Computed values

formula, symmetry, system, observed, theory, remark, result
TlPbI3, Pm-3m, -, -, DFT (PBE), -, ΔHf -0.6 eV per atom
Mg3ZnSe4, Pm-3m, -, -, PBEsol+D3(BJ), -, shear modulus (VRH average) 47.79 GPa; Hill-averaged Young's modulus 118.1 GPa; elastic constant C11 149.3 GPa; elastic constant C12 37.11 GPa; elastic constant C44 42.95 GPa; polycrystalline Poisson's ratio ν (Hill average) 0.236
Nb3WO8, C2/m, uniaxial [010] strain of +1.5%, -, DFT (PBE), "doubtful: the average over energy may be far from the value at the Fermi level itself, and can even change the other way", DOS within ~0.4 eV of EF 0.471 states/eV per atom
HfZr2O6, C2, uniaxial [001] strain of -2%, -, PET-OMAD-S (machine-learned potential), -, volume per atom 25 Å³ per atom
AuIn4, Ccce, "(001) biaxial strain, ε = -0.75%", -, MACE-MPA-0 (machine-learned potential), -, volume per atom 26 Å³ per atom
HfOS, P2_13, -, -, PET-OMAD-S (machine-learned potential), -, compression modulus 142 GPa
CaF2, Fm-3m, uniaxial [001] strain of +3%, "unstrained CaF2 (CaF2 type, Fm-3m): density = 3.18 g/cm³", DFT (PBEsol), -, mass density 3.192 g/cc; average distance from each atom to its closest neighbor 2.364 Å; shortest F–neighbor distance in the first coordination shell 2.364 Å; distance from fluorine to the furthest atom in its first coordination sphere 2.364 Å; mean transverse strain ε_trans -0.644 %
AgFeZrO4, Pnma, -, -, PBE+U, -, unit-cell parameter a 9.744 Å; b lattice parameter 3.182 Å; c-axis lattice parameter 11.61 Å